Au4SnSiBi4 (Pm); PBEsol+D3; density of states within about 0.4 eV of the Fermi level 0.443 states/eV per atom
BaCuSn3 (I4mm); DFT-HSE06; density of states within about 0.4 eV of the Fermi level 0.252 states/eV per atom
Eu2O2S (P-3m1); DFT-r2SCAN; density of states within about 0.4 eV of the Fermi level 0.703 states/eV per atom; spin polarisation near the Fermi level 98.24 %; largest spin moment on one atom 6.101 μB
CoPtCu10 (C2/m), 3 GPa; DFT-PBEsol; density of states within about 0.4 eV of the Fermi level 0.576 states/eV per atom; spin polarisation near the Fermi level -42.37 %; largest spin moment on one atom 1.311 μB
MnPt (platinum manganese) (Pmma); DFT-HSE06; density of states within about 0.4 eV of the Fermi level 0.271 states/eV per atom; highest zone-centre vibration of the computed cell 243.2 cm⁻¹; largest spin moment on one atom 4.410 μB [observed: MnPt (P4/mmm): ordered moment = 4.3 μB (for Mn, atomically ordered)]
Zr2MoWGe4Si4 (C222); DFT-r2SCAN; density of states within about 0.4 eV of the Fermi level 0.218 states/eV per atom
Ti4PtS5Se5 (P3m1); DFT-HSE06; density of states within about 0.4 eV of the Fermi level 0.154 states/eV per atom
Cd5Mn3Se4Te4 (R3m), lattice parameters set to Cd5Zn3Se4Te4 values; DFT-PBEsol; density of states within about 0.4 eV of the Fermi level 0.235 states/eV per atom; spin polarisation near the Fermi level -80.25 %; largest spin moment on one atom 4.373 μB
Sr2MgAlIn2 (P1); DFT-r2SCAN; density of states within about 0.4 eV of the Fermi level 0.394 states/eV per atom
TiRh (Cmmm); SOGGA; density of states within about 0.4 eV of the Fermi level 0.953 states/eV per atom
Sc4Ir (P-1); vdW-DF3-opt1; density of states within about 0.4 eV of the Fermi level 1.115 states/eV per atom
Ti2CoGa3 (P4/mmm); DFT-PBEsol; density of states within about 0.4 eV of the Fermi level 0.733 states/eV per atom; spin polarisation near the Fermi level -4.36 %; highest zone-centre vibration of the computed cell 303.7 cm⁻¹; largest spin moment on one atom 0.378 μB